Simulation summary

| Crystal | Space group | Functional | Result |
|---|---|---|---|
| GeIn2O6Zn | #146 | r²SCAN | crystal density 6.87 g/cm3; signed distance to the hull of all other phases (positive above) 45 meV/atom; E_coh per atom 4.46 eV per atom |
| Co3Fe5 | #229 | r²SCAN | crystal density 8.30 g/cm3; signed distance to the hull of all other phases (positive above) -1 meV/atom; E_coh per atom 4.87 eV per atom; D(EF) 0.24 per eV per atom |
| LiTi4N4 | I4/m | r2SCAN+rVV10 | crystal density 4.50 g/cm3; signed distance to the hull of all other phases (positive above) 70 meV/atom; E_coh per atom 6.23 eV per atom; D(EF) 0.35 per eV per atom |
| Ge2LiP3 | #36 | r²SCAN | crystal density 3.30 g/cm3; signed distance to the hull of all other phases (positive above) 34 meV/atom; E_coh per atom 3.47 eV per atom |